We ran GGA-PBEsol on IrCo4Ni2 (R3m) and found that its E_form is 0.1 eV/atom.